Calculated properties

SrV$_{10}$O$_{15}$ in Cmce, #64, +3% uniaxial strain along [010] by GAM => maximum local spin moment 2.222 Bohr magnetons
BaScRhO6 in P-31c, -1% biaxial strain in the (0001) plane by r2SCAN => maximum local spin moment 1.034 Bohr magnetons, total energy per atom referenced to zero strain 1.826 meV/atom, average in-plane normal stress (+ tensile, − compressive) -1.689 GPa
LuVNO in P4/mmm, #123 by WC => maximum local spin moment 2.330 Bohr magnetons
rhenium oxytetrafluoride in C2/c, #15 by HISS => maximum local spin moment 0.477 Bohr magnetons
ZrVS$_2$ in Pmma, #51, on the lattice of ZrTiS2 by HSE06 => maximum local spin moment 2.248 Bohr magnetons
LaCuTa$_2$O$_7$Cl in P4/mmm, #123 by HSE06 => maximum local spin moment 0.771 Bohr magnetons [experiment: LaCuTa2O7Cl (phase not stated): ordered moment 0.69 μB (for Cu, neutron diffraction)]
C$_{12}$H$_{20}$CoN$_2$O$_{12}$ in C2/m, #12, at 2 GPa by r2SCAN+SOC => maximum local spin moment 2.739 Bohr magnetons, highest atom-resolved orbital moment m$_L$ in absolute value 0.070 Bohr magnetons
Cr$_3$GaTiSe$_8$ in R3m, #160, spins up-up-down by HSE06 => maximum local spin moment 3.031 Bohr magnetons
Tl$_2$LiMnH$_6$ in P-3m1, #164, at 6 GPa by HSE06 => maximum local spin moment 1.673 Bohr magnetons
CsGdS$_2$ in P6$_3$/mmc, #194 by r2SCAN => maximum local spin moment 6.768 Bohr magnetons
TiV$_3$Te$_8$ in R-3m, #166, spins 120° order by LDA => maximum local spin moment 0.000 Bohr magnetons
Rb$_3$MnO$_4$ in I-42m, #121 by PBEsol+U => maximum local spin moment 1.892 Bohr magnetons
BaOsF$_6$ in R-3m, #166, at 5 GPa by LDA => maximum local spin moment 1.527 Bohr magnetons
CaLa$_2$RhO$_6$ in R-3, #148, -2.25% biaxial strain in the (0001) plane by HSE06 => maximum local spin moment 0.739 Bohr magnetons
ScAgCu2F8 in I-4 by PBEsol => maximum local spin moment 0.660 Bohr magnetons
C$_8$H$_{28}$F$_6$N$_2$O$_4$V$_2$ in P-1, #2, at 0.5 GPa by HSE06+D3(BJ) => maximum local spin moment 1.049 Bohr magnetons